First-principles data

gaseous AlCl2(OPh) (name: dichloro(phenoxo)aluminium) was studied in G0W0@ωB97X-D3(BJ)//ωB97X-D3(BJ) (remark: not checked against measurements), where its binding energy of occupied level 14 (counted from the highest, with levels of like energy grouped) equals 16.7 eV, its binding energy of occupied level 15 (counted from the highest, with levels of like energy grouped) equals 18.0 eV, its binding energy of occupied level 16 (counted from the highest, with levels of like energy grouped) equals 19.8 eV, its binding energy of occupied level 17 (counted from the highest, with levels of like energy grouped) equals 20.1 eV, its binding energy of occupied level 18 (counted from the highest, with levels of like energy grouped) equals 23.5 eV and its binding energy of occupied level 19 (counted from the highest, with levels of like energy grouped) equals 25.4 eV.